DFT results

crystal & symmetry & case & method & remark & result \\
\hline
BaHgSn & P6$_3$/mmc & - & PBEsol+D3(BJ) & doubtful & density of states within about 0.2 eV of the Fermi energy 0.196 states/eV per atom \\
MgNbFeAl & F$\bar{4}$3m & on the lattice of MgNbRuAl & hybrid DFT (HSE06) & - & theoretical energy band gap 0.90 eV \\
RuPd$_3$Pt$_2$Si$_3$ & Amm2 & - & hybrid DFT (HSE06) & - & cell volume per atom 14.2 Å^3/atom \\
Sc$_4$BiSe$_3$ & Cmmm & - & hybrid DFT (HSE06) & doubtful: it includes the strain energy of another functional's geometry & configurational energy (I4/mmm ordering taken as zero) -25.66 meV/atom \\
PbCdSn$_2$Se$_4$ & P2/m & - & hybrid DFT (HSE06) & - & theoretical energy band gap 0.00 eV \\
SnIBr$_2$ & C2/m & -3% biaxial strain in the (001) plane, other dimensions held & HSE06+D3 & - & nearest-neighbor distance averaged over all atoms 2.515 Å; shortest Br–X distance (X in the first shell) 2.467 Å; longest Br–neighbour distance in the first coordination sphere 2.467 Å \\
Ta$_5$Fe$_4$Cu & P4/mmm & - & PET-OMat-S (machine-learned potential) & - & ΔH$_f$ -0.08 eV per atom \\
Li$_2$MgCl$_4$ & Cmmm & - & DFT (LDA) & - & theoretical E$_g$^dir 5.535 eV \\
PbZnSe$_2$ & R$\bar{3}$m & at 1.5 GPa & DFT (PBEsol) & - & cell volume per atom 22.4 Å^3/atom \\
monoclinic Cd5SnSTeSe4 & Cm & using the Pb5SnSTeSe4 cell parameters & GW (G₀W₀@r²SCAN) & - & theoretical E$_g$^dir 1.656 eV \\
La$_3$Cu$_3$Sb$_4$ & I$\bar{4}$3d & -0.75% biaxial strain in the (110) plane & DFT (r2SCAN) & - & calculated density 7.599 g/cc; nearest-neighbor distance averaged over all atoms 2.809 Å; shortest Cu–X distance (X in the first shell) 2.720 Å; longest Cu–neighbour distance in the first coordination sphere 3.028 Å; strain perpendicular to the (110) plane 0.447 % \\
PdTe & Fm-3m & - & r²SCAN-L & - & density of states within about 0.2 eV of the Fermi energy 0.619 states/eV per atom; mean magnitude of the group velocity on the Fermi surface 9.369 10⁵ m/s; E − E(P63/mmc) 57.86 meV/atom \\